First-principles data

When monoclinic Hf0.5Zr0.5O2, space group P21/c, with Si substituted on 6.25% of the cation sublattice (polar-phase (111) in-plane lattice, ε∥ = -2%, this phase in its lowest-energy epitaxial orientation, single quasirandom Hf15Zr15Si2O64 supercell) is calculated with r2SCAN+rVV10 (remark: the monoclinic phase is strongly distorted), the mean Bader charge of Si is 3.31 e, the mean Bader charge of Hf is 2.73 e, the mean Bader charge of Zr is 2.69 e and the mean Bader charge of O is -1.37 e.